Calculated properties

Formula & Symmetry & Functional & Remark & Result \\
\hline
LuFeCuGe₂ & I4̄m2 & PBEsol & - & mean atomic volume 15.7 Å3/atom \\
Co₂GaB & P6̄m2 & r2SCAN & - & magnetic moment 0.00 μB per atom \\
CaLa₂IrO₆ & P2₁/c & r²SCAN+rVV10 & the magnetic order is undecided & magnetic moment 0.10 μB per atom \\
IrVO3 & P4/nmm & r²SCAN+U & the magnetic order is undecided & largest atom-resolved magnetic moment 0.10 Bohr magnetons; μ_0M 0.02 T; magnitude of the spin polarization at the Fermi level 11 %; energetic preference for ferromagnetism over the lowest-lying alternative ordering 0.0 meV per magnetic atom \\
Ni2In-type SrF₂ & - & HSE06 & - & theoretical minimum direct band gap 8.29 eV \\
Sr₂NiRh₂ & P3̄m1 & r2SCAN & - & elastic shear modulus 19 GPa; modulus of elasticity in tension 48 GPa \\
Sn₃SbAs & P3̄m1 & r²SCAN+rVV10 & - & theoretical energy band gap 0.00 eV \\
Mg₂IrO₄ & P2/m & r2SCAN & the magnetic order is undecided & largest atom-resolved magnetic moment 0.33 Bohr magnetons; μ_0M 0.03 T; magnitude of the spin polarization at the Fermi level 4 %; energetic preference for ferromagnetism over the lowest-lying alternative ordering 3 meV per magnetic atom \\